Computed values

Zn3MoO5 (zinc molybdenum oxide) (#29); DFT (r2SCAN); formation energy: -1.8 eV atom⁻¹
Ba3Sc4O9 (barium scandium oxide) (#163), (2-1-12) surface; DFT (r2SCAN); E_surf: 1.1 J/m^2